an NbOI2-type monolayer of NbOCl2, in a form with the cell's two metals shifted opposite ways, on its own relaxed lattice
functional: r2SCAN+rVV10
remark: not checked against measurements
energy relative to the polar form: 4.42 meV per 8-atom cell

single-layer NbOBr2 with the NbOI2-type structure, in a form that is antipolar, with alternate rows of cells reversed, on the polar form's lattice
functional: r2SCAN+rVV10
remark: not checked against measurements
energy relative to the polar form: 0.6 meV per 8-atom cell